{"formula": "bare RuAl(110)", "case": "Sn atom (bonded to 4 N, and to 2 Al and 2 Ru of the surface) of intact adsorbed Sn(NMe2)4, coverage 1.00 per nm²", "xc": "r2SCAN+rVV10", "remark": "partly dissociated, with a bond stretched by over 18%; at best metastable, as a reacted form is lower", "minimum bond distance r_min(Sn–N) [Å]": 2.06, "Sn-N bond length (max) [Å]": 2.43, "Sn(adsorbate)-Al(surface) bond distance [Å]": 2.89, "minimum Sn–Ru bond distance to the substrate [Å]": 2.92, "longest Sn–Ru(surf) bond length [Å]": 2.93, "height above the topmost non-hydrogen atom of the adsorbate-free surface [Å]": 2.3}